{"formula": "O dangling bond (backed by one Si) with added H near the interface of amorphous SiO2 on monolayer MoS2", "case": "1.5 Å into the a-SiO2 from interface 1", "xc": "r²SCAN+rVV10", "remark": "one site in one model; a lower structure may be missing; the same calculation in HSE06 missed its lab check", "binding energy (positive if bound) relative to interstitial H 5.1 Å into the amorphous SiO2 (Fermi level at the VBM of monolayer MoS2) [eV]": 2.89, "binding energy (positive if bound) relative to interstitial H 5.1 Å into the amorphous SiO2 (Fermi level at mid-gap of monolayer MoS2) [eV]": 2.89, "binding energy (positive if bound) relative to interstitial H 5.1 Å into the amorphous SiO2 (Fermi level at the CBM of monolayer MoS2) [eV]": 2.61}